{"compound": "Cs3LaBi2O6", "space_group": "P-3m1", "method": "HSE06 hybrid DFT", "computed band-gap energy [eV]": 4.0}
{"compound": "NpUBa2O6", "space_group": "P-1, No. 2", "method": "r2SCAN+U", "local magnetic moment on U [μB]": 1.66, "local magnetic moment on Np [μB]": 2.61}
{"compound": "In2CeCsI6", "space_group": "R3, No. 146", "method": "HSE06 hybrid DFT", "computed band-gap energy [eV]": 2.9}
{"compound": "RuCaN3", "space_group": "P2/m, No. 10", "method": "r2SCAN meta-GGA", "C44 [GPa]": 20.8, "C55 [GPa]": 77.3, "C66 [GPa]": 40.8, "C15 [GPa]": -8.3, "C25 [GPa]": -22.6, "C35 [GPa]": -31.7}
{"compound": "Ca2FeIrO6", "space_group": "P21/c", "method": "r2SCAN+U", "mean Bader charge on calcium atoms [e]": 1.61, "mean Bader charge on iron atoms [e]": 1.92, "mean Bader charge on iridium atoms [e]": 2.02, "mean Bader charge on oxygen atoms [e]": -1.19}
{"compound": "Al3GaIr4", "space_group": "P4/mmm, No. 123", "method": "r2SCAN meta-GGA", "Ir 5d orbital occupancy per atom": 8.2, "occupied Ir 5d band centre relative to EF [eV]": -4.19, "Ga 4s orbital occupancy per atom": 1.0, "occupied Ga 4s band centre relative to EF [eV]": -9.28, "Ga 4p orbital occupancy per atom": 2.2, "occupied Ga 4p band centre relative to EF [eV]": -5.95}
{"compound": "SnPd4Mg", "space_group": "C2/m, No. 12", "method": "r2SCAN meta-GGA", "interband imaginary permittivity ε″ at 0.5 eV": 62, "interband imaginary permittivity ε″ at 0.75 eV": 32, "interband imaginary permittivity ε″ at 1 eV": 23, "interband imaginary permittivity ε″ at 1.25 eV": 14, "interband imaginary permittivity ε″ at 1.5 eV": 12, "interband imaginary permittivity ε″ at 2 eV": 11}
{"compound": "TcTl2I2Cl4", "space_group": "C2/m, No. 12", "method": "HSE06 hybrid DFT", "computed band-gap energy [eV]": 2.1}
{"compound": "Nb3Mn8Rh", "space_group": "P3m1", "method": "r2SCAN meta-GGA", "average volume per atom [A^3/atom]": 14}
{"compound": "Zn5PtPd6", "space_group": "Immm, No. 71", "method": "r2SCAN meta-GGA", "average volume per atom [A^3/atom]": 14}
{"compound": "Sr2GdIrO6", "space_group": "P21/c", "method": "r2SCAN meta-GGA", "shortest Ir–O bond length [Å]": 1.96, "shortest Gd–O bond length [Å]": 2.24, "shortest Sr–O bond length [Å]": 2.55}
{"compound": "SrAu2P4", "space_group": "Fddd", "method": "r2SCAN meta-GGA", "E above hull [meV per atom]": 22, "cohesive energy [eV atom⁻¹]": 3.68, "ρ [g/cc]": 6.44, "ΔHf (incl. SOC) [eV atom⁻¹]": -0.511}